Calculated properties

When interstitial H in amorphous In-Ga-Zn oxide (In:Ga:Zn = 5:1:3) (168-atom sample no. 3, Fermi level at the conduction band minimum, against ½H2) is calculated with HSE06 (relaxed in HSE06) (remark: a learned potential made the glass; the activation energy is too high, to judge by measurements), the E_f + Em (lowest formation energy, long-range migration barrier), q = +1 is 0.05 eV.

We ran HSE06 (relaxed in HSE06) on interstitial hydrogen in amorphous indium gallium zinc oxide (In:Ga:Zn = 1:3:6) (sample #2 (154 atoms), Fermi level at the CBM, relative to ½H2) (remark: a learned potential made the glass; the activation energy is too high, to judge by measurements) and found that its E_f + Em (lowest formation energy, long-range migration barrier), q = +1 is 0.46 eV.

We ran HSE06 hybrid DFT on an O vacancy in amorphous In-Ga-Zn oxide (In:Ga:Zn = 1:1:4) (156-atom sample no. 4, Fermi level at the conduction band minimum, against ½O2) (remark: a learned potential made the glass; not checked against measurements; the highest saddle's energy is only estimated) and found that its E_f + Em (lowest formation energy, long-range migration barrier), q = +2 is 3.95 eV.

We ran HSE06 (relaxed in HSE06) on hydrogen interstitial (H_i) in low-density amorphous InGaZnO4, density 5.53 g/cc (sample #5 (168 atoms), Fermi level at the CBM, relative to ½H2) (remark: a learned potential made the glass; the activation energy is too high, to judge by measurements) and found that its E_f + Em (lowest formation energy, long-range migration barrier), q = +1 is 0.30 eV.

We ran HSE06 hybrid DFT on O vacancy in amorphous Ga–Zn–O with a cation ratio Ga:Zn of 2:1 (sample #4 (168 atoms), Fermi level at the CBM, relative to ½O2) (remark: a learned potential made the glass; not checked against measurements) and found that its E_f + Em (lowest formation energy, long-range migration barrier), q = +2 is 4.97 eV.

When O-site vacancy in amorphous quaternary In–Ga–Zn–O, In:Ga:Zn = 1:3:2 (sample #4 (168 atoms), Fermi level at the CBM, relative to ½O2) is calculated with r2SCAN meta-GGA (remark: a learned potential made the glass; not checked against measurements; corrected for the glass's own relaxation), the E_f + Em (lowest formation energy, long-range migration barrier), q = +2 is 3.81 eV.

When O vacancy in amorphous In–Zn–O with a cation ratio In:Zn of 1:5 (sample-averaged, Fermi level at the conduction band minimum (n-type limit), ½O2 reference) is calculated with HSE06 (relaxed in HSE06) (remark: a learned potential made the glass; not checked against measurements), the E_f + Em (lowest formation energy, long-range migration barrier), q = +2 is 3.19 eV.

When interstitial H in amorphous Ga-Zn oxide (Ga:Zn = 1:2) (156-atom sample no. 3, Fermi level at the conduction band minimum, against ½H2) is calculated with r2SCAN meta-GGA (remark: a learned potential made the glass; the activation energy is too high, to judge by measurements), the E_f + Em (lowest formation energy, long-range migration barrier), q = +1 is 0.48 eV.

We ran r2SCAN meta-GGA on an O vacancy in amorphous In-Ga-Zn oxide (In:Ga:Zn = 1:4:1) (174-atom sample no. 8, Fermi level at the conduction band minimum, against ½O2) (remark: a learned potential made the glass; not checked against measurements) and found that its E_f + Em (lowest formation energy, long-range migration barrier), q = +2 is 3.90 eV.

We ran HSE06 hybrid DFT on O-site vacancy in amorphous quaternary In–Ga–Zn–O, In:Ga:Zn = 10:1:1 (sample #1 (177 atoms), Fermi level at the CBM, relative to ½O2) (remark: a learned potential made the glass; not checked against measurements) and found that its E_f + Em (lowest formation energy, long-range migration barrier), q = +2 is 2.80 eV.

We ran r2SCAN meta-GGA on H_i in a-In-Zn-O (In:Zn = 5:1) (sample #4 (174 atoms), Fermi level at the CBM, relative to ½H2) (remark: a learned potential made the glass; the activation energy is too high, to judge by measurements) and found that its E_f + Em (lowest formation energy, long-range migration barrier), q = +1 is -0.42 eV.

When interstitial hydrogen in amorphous indium gallium zinc oxide (In:Ga:Zn = 1:2:1) (sample #6 (171 atoms), Fermi level at the CBM, relative to ½H2) is calculated with HISS (remark: a learned potential made the glass; the activation energy is too high, to judge by measurements), the E_f + Em (lowest formation energy, long-range migration barrier), q = +1 is 0.91 eV.

We ran DD-PBE0 on H_i in a-Ga-Zn-O (Ga:Zn = 1:5) (sample #6 (150 atoms), Fermi level at the CBM, relative to ½H2) (remark: a learned potential made the glass; the activation energy is too high, to judge by measurements) and found that its E_f + Em (lowest formation energy, long-range migration barrier), q = +1 is 0.90 eV.

When a-Ga2O3 containing one V_O (sample #4 (180 atoms), Fermi level at the CBM, relative to ½O2) is calculated with HISS (remark: a learned potential made the glass; not checked against measurements; corrected for the glass's own relaxation; a lower path may be missing), the E_f + Em (lowest formation energy, long-range migration barrier), q = +2 is 6.20 eV.

We ran HSE06 hybrid DFT on interstitial hydrogen in amorphous indium gallium zinc oxide (In:Ga:Zn = 2:3:1) (sample #8 (174 atoms), Fermi level at the CBM, relative to ½H2) (remark: a learned potential made the glass; the activation energy is too high, to judge by measurements) and found that its E_f + Em (lowest formation energy, long-range migration barrier), q = +1 is 0.43 eV.

When O vacancy in amorphous In–Ga–O with a cation ratio In:Ga of 1:2 (sample #2 (180 atoms), Fermi level at the CBM, relative to ½O2) is calculated with r2SCAN meta-GGA (remark: a learned potential made the glass; not checked against measurements; corrected for the glass's own relaxation), the E_f + Em (lowest formation energy, long-range migration barrier), q = +2 is 3.82 eV.

When interstitial H in amorphous In-Ga-Zn oxide (In:Ga:Zn = 5:1:6) (162-atom sample no. 5, Fermi level at the conduction band minimum, against ½H2) is calculated with HSE06 (relaxed in HSE06) (remark: a learned potential made the glass; the activation energy is too high, to judge by measurements), the E_f + Em (lowest formation energy, long-range migration barrier), q = +1 is 0.02 eV.

We ran HSE06 hybrid DFT on O vacancy in amorphous In–Zn–O with a cation ratio In:Zn of 1:3 (sample #5 (153 atoms), Fermi level at the CBM, relative to ½O2) (remark: a learned potential made the glass; not checked against measurements) and found that its E_f + Em (lowest formation energy, long-range migration barrier), q = +2 is 3.29 eV.

We ran HISS on O vacancy in amorphous In–Ga–O with a cation ratio In:Ga of 3:1 (sample #7 (180 atoms), Fermi level at the CBM, relative to ½O2) (remark: a learned potential made the glass; not checked against measurements) and found that its E_f + Em (lowest formation energy, long-range migration barrier), q = +2 is 3.92 eV.

We ran HSE06 (relaxed in HSE06) on H_i in a-Ga-Zn-O (Ga:Zn = 5:1) (sample #1 (174 atoms), Fermi level at the CBM, relative to ½H2) (remark: a learned potential made the glass; the activation energy is too high, to judge by measurements) and found that its E_f + Em (lowest formation energy, long-range migration barrier), q = +1 is 0.87 eV.

We ran HSE06 (relaxed in HSE06) on interstitial H in amorphous In-Sn-Zn oxide (In:Sn:Zn = 3:1:2) (145-atom sample no. 4, Fermi level at the conduction band minimum, against ½H2) (remark: a learned potential made the glass; the activation energy is too high, to judge by measurements) and found that its E_f + Em (lowest formation energy, long-range migration barrier), q = +1 is -0.03 eV.

We ran DD-PBE0 on H_i in a-In-Ga-O (In:Ga = 1:5) (sample #7 (180 atoms), Fermi level at the CBM, relative to ½H2) (remark: a learned potential made the glass; the activation energy is too high, to judge by measurements) and found that its E_f + Em (lowest formation energy, long-range migration barrier), q = +1 is 1.33 eV.

When O-site vacancy in amorphous quaternary In–Ga–Zn–O, In:Ga:Zn = 2:1:2 (sample #6 (161 atoms), Fermi level at the CBM, relative to ½O2) is calculated with r2SCAN meta-GGA (remark: a learned potential made the glass; not checked against measurements; corrected for the glass's own relaxation), the E_f + Em (lowest formation energy, long-range migration barrier), q = +2 is 2.99 eV.

We ran HISS on interstitial hydrogen in amorphous indium gallium zinc oxide (In:Ga:Zn = 2:1:3) (sample #1 (162 atoms), Fermi level at the CBM, relative to ½H2) (remark: a learned potential made the glass; the activation energy is too high, to judge by measurements) and found that its E_f + Em (lowest formation energy, long-range migration barrier), q = +1 is 0.54 eV.